| crystal | space group | system | method | remark | result |
|---|---|---|---|---|---|
| tetragonal Ti₂SiSb₃ | P-4m2, No. 115 | Cd_Sb defect (9-fold site), 1 out of 12 | r²SCAN+rVV10 | doubtful: it includes the strain energy of another functional's geometry | ΔE_sub 1.19 eV |
| cubic MgIrCuAl | F-43m, No. 216 | - | hybrid DFT (HSE06) | doubtful: the k-mesh, or the interpolation on it, may be too coarse | electronic DOS in a window of about ±0.4 eV centered on the Fermi energy 0.309 states/eV per atom |
| Ti3GeC | Cmcm | - | SevenNet-l3i5 (machine-learned potential) | - | Hill shear modulus 68.57 GPa; Young's modulus (Voigt–Reuss–Hill average) 178.6 GPa; VRH Poisson's ratio 0.302; longitudinal sound velocity vl (polycrystalline) 6.679 km/s; S-wave velocity of the polycrystalline material 3.555 km/s; elastic Debye temperature θD 491.0 K |
| tetragonal LaCu₂P₂(100) surface | I4/mmm, No. 139 | 3.9 Å thick film | hybrid DFT (HSE06) | doubtful | work function φ 3.91 eV |
| rhombohedral LiBa₅Nb₄O₁₅ | R-3m, No. 166 | F_O defect (site 1 of 3), 1 out of 15 | r²SCAN+D3(BJ) | - | electronic DOS in a window of about ±0.4 eV centered on the Fermi energy 0.200 states/eV per atom |
| Zr3Co8Ni | Cm | neutral Zr-on-Co antisite (site 1 of 4), 36-atom cell | hybrid DFT (HSE06) | - | electronic DOS in a window of about ±0.4 eV centered on the Fermi energy 0.392 states/eV per atom; degree of spin polarisation around EF 12.46 %; total spin magnetic moment of the cell 33.06 μB; largest local spin magnetic moment μ_spin 1.942 μB |
| orthorhombic Pb₂SnS₃(100) surface | Immm, No. 71 | 8.3 Å thick film | hybrid DFT (HSE06) | - | ionization energy 4.85 eV |
| trigonal SrMg₂P₂(11-20) surface | P-3m1, No. 164 | 6.4 Å thick film | DFT-PBEsol | - | ionization energy 4.19 eV |
| ThRh4B4 | P42/nmc | Ba substituting for Th, 1 in 4 | DFT (r2SCAN) | - | ΔE_sub 2.86 eV |
| monoclinic potassium nitrite(001) surface | P2₁/c, No. 14 | 10.1 Å thick film | hybrid DFT (HSE06) | - | γ_surf 0.10 J/m² |
| ZrTiS2Se2 | - | sheet | DFT-PBEsol | doubtful: the cell and its end members may not have kept one structure | ΔE_mix vs. isostructural 2D TiSSe and 2D ZrSSe 23.20 meV atom⁻¹ |
| triclinic In₂SiS₂Se | P-1, No. 2 | freestanding sheet, 1 monolayer | r²SCAN+rVV10 | doubtful | reciprocal of the direction-averaged inverse hole effective mass 2.610 m₀ |
| rhombohedral Cd₃Zn₂Se₂Te₃ | R3m, No. 160 | - | MACE-MPA-0 (machine-learned potential) | - | ΔEf -0.55 eV per atom |
| tetragonal Pt₉CuZn₂ | P4/mmm, No. 123 | Mg_Zn defect, 1 out of 8 | DFT-PBEsol | - | ΔE_sub -0.99 eV |
| Ba8Pd3P | R-3m | Se substituting for P, 1 in 4 | rev-vdW-DF2 | - | electronic DOS in a window of about ±0.4 eV centered on the Fermi energy 0.739 states/eV per atom |
| NpS | Fm-3m | (001) surface, 8.1 Å film | DFT (r2SCAN) | - | magnetic moment per atom 2.10 μB per atom |
| monoclinic Zn₂SiO₅ | Cm, No. 8 | Cu_Zn defect, 1 out of 8 | DD-RSH-CAM | - | calculated largest Eg near the Fermi energy 7.019 eV; calculated gap between the highest occupied and lowest unoccupied levels 7.019 eV; total spin magnetic moment of the cell 1 μB; largest local spin magnetic moment μ_spin 0.918 μB |
| monoclinic La₂NiGeO₆ | C2/m, No. 12 | neutral Liᵢ defect, calculated in a cell of 30 atoms | PBEsol+DMFT | not the ground state | largest lasting magnetic moment of any d shell in the paramagnetic regime 1.877 μB; largest instantaneous d-shell moment m_inst 1.918 μB |
| triclinic La₆As₂P₃Se | P-1, No. 2 | Sn_As defect, 1 out of 6 | PET-OMAD-S (machine-learned potential) | - | ΔE_sub 2.03 eV |
| tetragonal Au₂AgAl(110) surface | P4/mmm, No. 123 | 4.4 Å thick film | hybrid DFT (HSE06) | - | work function φ 4.40 eV |
| L21 TiPd₂In(110) surface | - | 11.2 Å thick film | hybrid DFT (HSE06) | - | electronic DOS in a window of about ±0.2 eV centered on the Fermi energy 0.521 states/eV per atom |
| In3Ga5Te4Se4 | Pm | As substituting for Se (site 4 of 4), 1 in 8 | r²SCAN+D3(BJ) | - | unit cell dimension a 7.003 angstrom; b 4.028 angstrom; lattice parameter c 16.64 angstrom; average distance from the dopant site to its 3 nearest neighbors 2.504 angstrom; volume change per atom -0.913 % |
| TaS2 | R-3m | Pt substituting for Ta, 1 in 8 | HSE03 | - | electronic DOS in a window of about ±0.4 eV centered on the Fermi energy 0.412 states/eV per atom |
| rhombohedral RbGdO₂(11-20) surface | R-3m, No. 166 | 7.0 Å thick film | DFT-PBEsol | - | ionization energy 3.09 eV |